[LAK on r2SCAN geometries] low-density a-InGaZnO₄ (ρ = 5.24 g/cm³), In atom (neighbours O at 2.10, 2.10, 2.12, 2.19 and 2.23 Å; nearest metal Zn at 2.98 Å; 3.66 Å from the defect) at an O vacancy holding one H (charge 0; as H on metal; the missing O was bonded to 1 In, 1 Ga and 1 Zn; nearest metals Zn at 1.9 Å, In at 2.3 Å, Ga at 3.2 Å, In at 3.7 Å and In at 3.8 Å) (remark: not checked against measurements; a learned potential made the glass; it may ionize in a larger cell; the isotropic part lacks core polarization; this form is never the stable one in HSE06): isotropic ¹¹⁵In HFCC = 436 MHz, smallest-magnitude principal value of the ¹¹⁵In hyperfine tensor = 432 MHz, principal ¹¹⁵In hyperfine coupling constant of intermediate magnitude = 433 MHz, ¹¹⁵In hyperfine coupling tensor principal component (largest in magnitude) = 443 MHz